harmonic transition-state theory on rev-vdW-DF2 run on breakdown of CF₂C(O)CC(CF₃)O already adsorbed on iridium (211) into CF₃C(O)CCO* and CF₂* (remark: this method missed its lab check on barriers) finished: base-10 logarithm of the forward reaction rate constant in s⁻¹ at 200 °C = 7.2, base-10 logarithm of the forward reaction rate constant in s⁻¹ at 300 °C = 8.4, base-10 logarithm of the forward reaction rate constant in s⁻¹ at 400 °C = 9.2, log10 of the backward rate constant in site⁻¹ s⁻¹ at 300 °C and unit coverages = 1.2
harmonic transition-state theory on r2SCAN+rVV10//rev-vdW-DF2 run on the reaction SiBrI* → SiI* + Br* on Si-terminated TiSi(210) (axes b < c < a) (remark: the same calculation in rev-vdW-DF2 missed its lab check on barriers) finished: base-10 logarithm of the forward reaction rate constant in s⁻¹ at 200 °C = 10.8, base-10 logarithm of the forward reaction rate constant in s⁻¹ at 300 °C = 11.1, base-10 logarithm of the forward reaction rate constant in s⁻¹ at 400 °C = 11.4, log10 of the backward rate constant in site⁻¹ s⁻¹ at 300 °C and unit coverages = 11.6
harmonic transition-state theory on r2SCAN+rVV10//rev-vdW-DF2 run on the reaction MoH2Cp2* → MoHCp2* + H* on Si-terminated Mo3Si(110) (remark: the same calculation in rev-vdW-DF2 missed its lab check on barriers) finished: base-10 logarithm of the forward reaction rate constant in s⁻¹ at 200 °C = 10.0, base-10 logarithm of the forward reaction rate constant in s⁻¹ at 300 °C = 10.7, base-10 logarithm of the forward reaction rate constant in s⁻¹ at 400 °C = 11.2, log10 of the backward rate constant in site⁻¹ s⁻¹ at 300 °C and unit coverages = 9.4, log10 of the reactive sticking coefficient at 300 °C = 0.0
harmonic transition-state theory on RPBE//rev-vdW-DF2 run on RhO(CH₂CHCHCH₂)* → Rh(CH₂CHCHCH₂)* + O* on Rh(211) finished: base-10 logarithm of the forward reaction rate constant in s⁻¹ at 200 °C = 11.6, base-10 logarithm of the forward reaction rate constant in s⁻¹ at 300 °C = 11.9, base-10 logarithm of the forward reaction rate constant in s⁻¹ at 400 °C = 12.1, log10 of the backward rate constant in site⁻¹ s⁻¹ at 300 °C and unit coverages = 7.1
harmonic transition-state theory on rev-vdW-DF2 run on the reaction Ti(NH2)CpCl3* → TiCp(NH)Cl3* + H* on N/Ti-terminated TiN(100) (remark: this method missed its lab check on barriers) finished: base-10 logarithm of the forward reaction rate constant in s⁻¹ at 200 °C = 0.5, base-10 logarithm of the forward reaction rate constant in s⁻¹ at 300 °C = 2.6, base-10 logarithm of the forward reaction rate constant in s⁻¹ at 400 °C = 4.1, log10 of the backward rate constant in site⁻¹ s⁻¹ at 300 °C and unit coverages = 7.4
harmonic transition-state theory on rev-vdW-DF2 run on *CH₃C(C)CHC(CH)CH₃ + *O → *CH₃C(C)CHC(C)CH₃ + *OH on Ru(0001) (remark: this method missed its lab check on barriers) finished: log10 k_fwd (s⁻¹ per site, unit coverages) at 200 °C = -0.4, log10 k_fwd (s⁻¹ per site, unit coverages) at 300 °C = 2.0, log10 k_fwd (s⁻¹ per site, unit coverages) at 400 °C = 3.8, log10 of the backward rate constant in site⁻¹ s⁻¹ at 300 °C and unit coverages = 4.3
harmonic transition-state theory on r2SCAN+rVV10//rev-vdW-DF2 run on the reaction NH2NH* → NH2* + NH* on Mo(321) (remark: the same calculation in rev-vdW-DF2 missed its lab check on barriers) finished: base-10 logarithm of the forward reaction rate constant in s⁻¹ at 200 °C = 8.3, base-10 logarithm of the forward reaction rate constant in s⁻¹ at 300 °C = 9.3, base-10 logarithm of the forward reaction rate constant in s⁻¹ at 400 °C = 9.9, log10 of the backward rate constant in site⁻¹ s⁻¹ at 300 °C and unit coverages = -18.0
harmonic transition-state theory on rev-vdW-DF2 run on surface dissociation step C₂H₅* + * → CH₃CH* + H* on Al/Co-terminated CoAl(110) (remark: this method missed its lab check on barriers) finished: base-10 logarithm of the forward reaction rate constant in s⁻¹ at 200 °C = 11.0, base-10 logarithm of the forward reaction rate constant in s⁻¹ at 300 °C = 11.4, base-10 logarithm of the forward reaction rate constant in s⁻¹ at 400 °C = 11.6, log10 of the backward rate constant in site⁻¹ s⁻¹ at 300 °C and unit coverages = 5.6
harmonic transition-state theory on r2SCAN+rVV10//rev-vdW-DF2 run on Al(CH₃)₂I* → Al(CH₃)₂* + I* on the Al-terminated Al₃Ti(110) surface (remark: the same calculation in rev-vdW-DF2 missed its lab check on barriers; an adsorbate has partly split; no saddle, as the path falls straight to the products; further bonds break past the saddle) finished: base-10 logarithm of the forward reaction rate constant in s⁻¹ at 200 °C = 13.0, base-10 logarithm of the forward reaction rate constant in s⁻¹ at 300 °C = 12.9, base-10 logarithm of the forward reaction rate constant in s⁻¹ at 400 °C = 12.8
harmonic transition-state theory on rev-vdW-DF2 run on the reaction Ni(tmeda)Cl2* → Ni(CH3N(CH3)CH2CHN(CH3)CH3)Cl2* + H* on Al/Ni-terminated NiAl(110), tmeda: tetramethylethylenediamine (remark: this method missed its lab check on barriers) finished: base-10 logarithm of the forward reaction rate constant in s⁻¹ at 200 °C = -7.6, base-10 logarithm of the forward reaction rate constant in s⁻¹ at 300 °C = -3.9, base-10 logarithm of the forward reaction rate constant in s⁻¹ at 400 °C = -1.3, log10 of the backward rate constant in site⁻¹ s⁻¹ at 300 °C and unit coverages = -9.1, log10 of the reactive sticking coefficient at 300 °C = -6.8
harmonic transition-state theory on r2SCAN+rVV10//rev-vdW-DF2 run on reaction Sc(Me-amd)* → Sc(CH3NC(CH3)NCH2)* + H* on Sc/Si-terminated ScSi(010) (axes c < a < b), Me-amd: N,N'-dimethylacetamidinate (remark: the same calculation in rev-vdW-DF2 missed its lab check on barriers; the program warned about an electronic state; the barrier may be too low, as DFT didn't follow the whole path) finished: base-10 logarithm of the forward reaction rate constant in s⁻¹ at 200 °C = 2.9, base-10 logarithm of the forward reaction rate constant in s⁻¹ at 300 °C = 4.6, base-10 logarithm of the forward reaction rate constant in s⁻¹ at 400 °C = 5.8
harmonic transition-state theory on optB88-vdW//rev-vdW-DF2 run on breakdown of COOH already adsorbed on tungsten (110) into CO* and OH* (remark: the same calculation in rev-vdW-DF2 missed its lab check on barriers) finished: base-10 logarithm of the forward reaction rate constant in s⁻¹ at 200 °C = 9.8, base-10 logarithm of the forward reaction rate constant in s⁻¹ at 300 °C = 10.4, base-10 logarithm of the forward reaction rate constant in s⁻¹ at 400 °C = 10.8, log10 of the backward rate constant in site⁻¹ s⁻¹ at 300 °C and unit coverages = 0.0
harmonic transition-state theory on optB88-vdW//rev-vdW-DF2 run on dissociation of adsorbed SiCl₂ into SiCl* and Cl* on Si-terminated t-MoSi₂(112) (tetragonal) (remark: the same calculation in rev-vdW-DF2 missed its lab check on barriers) finished: base-10 logarithm of the forward reaction rate constant in s⁻¹ at 200 °C = 9.1, base-10 logarithm of the forward reaction rate constant in s⁻¹ at 300 °C = 9.7, base-10 logarithm of the forward reaction rate constant in s⁻¹ at 400 °C = 10.1, log10 of the reactive sticking coefficient at 300 °C = 0.0
harmonic transition-state theory on r2SCAN+rVV10//rev-vdW-DF2 run on *SiCl₂N(C(CH₃)(NCH₃))(CH₃) → *Me-amd + *SiCl₂ on CoSi(100) (Co/Si-term.), Me-amd: N,N'-dimethylacetamidinate (remark: the same calculation in rev-vdW-DF2 missed its lab check on barriers; the slab's lower magnetic state isn't used) finished: base-10 logarithm of the forward reaction rate constant in s⁻¹ at 200 °C = 6.2, base-10 logarithm of the forward reaction rate constant in s⁻¹ at 300 °C = 7.4, base-10 logarithm of the forward reaction rate constant in s⁻¹ at 400 °C = 8.2, log10 of the backward rate constant in site⁻¹ s⁻¹ at 300 °C and unit coverages = 6.9
harmonic transition-state theory on r2SCAN+rVV10//rev-vdW-DF2 run on surface dissociation step CH₂CCH* + * → CHCCH* + H* on Ni/Si-terminated NiSi(111) (remark: the same calculation in rev-vdW-DF2 missed its lab check on barriers) finished: base-10 logarithm of the forward reaction rate constant in s⁻¹ at 200 °C = 1.5, base-10 logarithm of the forward reaction rate constant in s⁻¹ at 300 °C = 3.5, base-10 logarithm of the forward reaction rate constant in s⁻¹ at 400 °C = 4.9, log10 of the backward rate constant in site⁻¹ s⁻¹ at 300 °C and unit coverages = 0.8
harmonic transition-state theory on r2SCAN+rVV10//rev-vdW-DF2 run on RhCl₃* + AlI₂* → AlClI₂* + RhCl₂* on RhAl(110) (Al/Rh termination) (remark: the same calculation in rev-vdW-DF2 missed its lab check on barriers; a pose with a barely broken bond is lower; close to its periodic image, so may depend on the cell's size) finished: log10 k_fwd (s⁻¹ per site, unit coverages) at 200 °C = 7.5, log10 k_fwd (s⁻¹ per site, unit coverages) at 300 °C = 8.3, log10 k_fwd (s⁻¹ per site, unit coverages) at 400 °C = 9.0, log10 of the backward rate constant in site⁻¹ s⁻¹ at 300 °C and unit coverages = 1.0
harmonic transition-state theory on RPBE//rev-vdW-DF2 run on SiHCl* → SiH* + Cl* on the Si-terminated Mo₅Si₃(110) surface finished: base-10 logarithm of the forward reaction rate constant in s⁻¹ at 200 °C = 2.4, base-10 logarithm of the forward reaction rate constant in s⁻¹ at 300 °C = 4.2, base-10 logarithm of the forward reaction rate constant in s⁻¹ at 400 °C = 5.4, log10 of the backward rate constant in site⁻¹ s⁻¹ at 300 °C and unit coverages = 3.0
harmonic transition-state theory on rev-vdW-DF2 run on loss of CH₃ from Al(N(CH₃)₂)(CH₃)* to give Al(N(CH₃)₂)* and CH₃* on the Al-terminated (110) surface of Al₃Ta (remark: this method missed its lab check on barriers) finished: base-10 logarithm of the forward reaction rate constant in s⁻¹ at 200 °C = 1.0, base-10 logarithm of the forward reaction rate constant in s⁻¹ at 300 °C = 3.0, base-10 logarithm of the forward reaction rate constant in s⁻¹ at 400 °C = 4.3, log10 of the backward rate constant in site⁻¹ s⁻¹ at 300 °C and unit coverages = 10.2
harmonic transition-state theory on optB88-vdW//rev-vdW-DF2 run on CHCHCHCHCHCHCHCH* → CHCHCHCHCHCHCCH* + H* on Cu(111) (remark: the same calculation in rev-vdW-DF2 missed its lab check on barriers) finished: base-10 logarithm of the forward reaction rate constant in s⁻¹ at 200 °C = -1.6, base-10 logarithm of the forward reaction rate constant in s⁻¹ at 300 °C = 1.1, base-10 logarithm of the forward reaction rate constant in s⁻¹ at 400 °C = 2.9, log10 of the backward rate constant in site⁻¹ s⁻¹ at 300 °C and unit coverages = 4.7
harmonic transition-state theory on RPBE//rev-vdW-DF2 run on N atom transfer from adsorbed CH₃N to the Si-terminated C54-TiSi₂(111) surface, leaving CH₃* finished: base-10 logarithm of the forward reaction rate constant in s⁻¹ at 200 °C = -2.0, base-10 logarithm of the forward reaction rate constant in s⁻¹ at 300 °C = 0.8, base-10 logarithm of the forward reaction rate constant in s⁻¹ at 400 °C = 2.8
harmonic transition-state theory on r2SCAN+rVV10//rev-vdW-DF2 run on the reaction CNH2* → NH2* + C* on Al-terminated θ-CuAl2(001) (remark: the same calculation in rev-vdW-DF2 missed its lab check on barriers) finished: base-10 logarithm of the forward reaction rate constant in s⁻¹ at 200 °C = 4.9, base-10 logarithm of the forward reaction rate constant in s⁻¹ at 300 °C = 6.4, base-10 logarithm of the forward reaction rate constant in s⁻¹ at 400 °C = 7.5, log10 of the backward rate constant in site⁻¹ s⁻¹ at 300 °C and unit coverages = -4.3
harmonic transition-state theory on rev-vdW-DF2 run on reaction Ni(iPr-dad)* → Ni* + iPr-dad* on Ni(111), iPr-dad: 1,4-diisopropyl-1,4-diazabutadiene (remark: this method missed its lab check on barriers) finished: base-10 logarithm of the forward reaction rate constant in s⁻¹ at 200 °C = 5.1, base-10 logarithm of the forward reaction rate constant in s⁻¹ at 300 °C = 6.4, base-10 logarithm of the forward reaction rate constant in s⁻¹ at 400 °C = 7.4, log10 of the backward rate constant in site⁻¹ s⁻¹ at 300 °C and unit coverages = 9.8
harmonic transition-state theory on optB88-vdW//rev-vdW-DF2 run on CH₃CHCHC* → CH₂CHCHC* + H* on the Al-terminated RuAl(100) surface (remark: the same calculation in rev-vdW-DF2 missed its lab check on barriers; the barrier may be too low, as DFT didn't follow the whole path) finished: base-10 logarithm of the forward reaction rate constant in s⁻¹ at 200 °C = 0.7, base-10 logarithm of the forward reaction rate constant in s⁻¹ at 300 °C = 2.8, base-10 logarithm of the forward reaction rate constant in s⁻¹ at 400 °C = 4.3, log10 of the backward rate constant in site⁻¹ s⁻¹ at 300 °C and unit coverages = 4.5
harmonic transition-state theory on rev-vdW-DF2 run on reaction Ta((CH3)3CN)(N(CH3)2)3* → Ta((CH3)3CN)(CH3NCH2)(N(CH3)2)2* + H* on Si-terminated TaSi2(10-12) (remark: this method missed its lab check on barriers) finished: base-10 logarithm of the forward reaction rate constant in s⁻¹ at 200 °C = 1.4, base-10 logarithm of the forward reaction rate constant in s⁻¹ at 300 °C = 3.3, base-10 logarithm of the forward reaction rate constant in s⁻¹ at 400 °C = 4.7, log10 of the backward rate constant in site⁻¹ s⁻¹ at 300 °C and unit coverages = 0.6, log10 of the reactive sticking coefficient at 300 °C = -0.2